compound	symmetry	method	surface energy of the most stable facet and termination [J/m^2]	work function of the most stable termination of the lowest-energy surface [eV]
SnSr	Cmcm, No. 63	DFT-r2SCAN	0.39	2.01
Pd<sub>3</sub>Ca<sub>2</sub>Ge	R-3m, No. 166	r2SCAN+rVV10	0.99	2.93